Simulation summary

Within MACE-MPA-0 (machine-learned potential), U3O8 [P-31m] is found to have an energy relative to the Cmmm phase of 279.3 meV atom⁻¹.